GaNaSe2 (space group #33)
functional: DFT-r2SCAN
magnetic moment: 0.00 μB per atom

bismuth metasilicate (Bi2SiO5) (space group #63)
functional: DFT-r2SCAN
magnetic moment: 0.00 μB per atom

NdZnAsO (space group P4/nmm)
functional: DFT-r2SCAN
remark: 4f moments left out
magnetic moment: 0.00 μB per atom

Nb5B6 (space group Cmmm)
functional: DFT-r2SCAN
magnetic moment: 0.00 μB per atom

Ga4LaMn3O12 (space group #204)
functional: r²SCAN+U
magnetic moment: 0.00 μB per atom

Sr3Ag2 (space group P4/mbm)
functional: DFT-r2SCAN
magnetic moment: 0.00 μB per atom

AsGa4Sb3 (space group #121)
functional: r²SCANh
magnetic moment: 0.00 μB per atom

Sc3SiSe2 (space group C2/c)
functional: r²SCAN+rVV10
magnetic moment: 0.00 μB per atom

O3YZr (space group #5)
functional: DFT-r2SCAN
magnetic moment: 0.00 μB per atom

BiLa2Te (space group #141)
functional: DFT-r2SCAN
magnetic moment: 0.00 μB per atom

La2Th2C3 (space group R-3m)
functional: DFT-r2SCAN
magnetic moment: 0.00 μB per atom

Al2InNi5 (space group #65)
functional: DFT-r2SCAN
magnetic moment: 0.00 μB per atom